First-principles data

InGaSb2 (Cm), Cm order with 54% unlike pairs
functional: DFT (LDA)
formation energy: -0.09 eV atom⁻¹

trigonal CdAs$_{2}$O$_{6}$ (P$\bar{3}$1m)
functional: DFT (PBE)
formation energy: -1.24 eV atom⁻¹